- hexagonal TaHfVN3 (P-6): r2SCAN meta-GGA ΔEf -1.27 eV per atom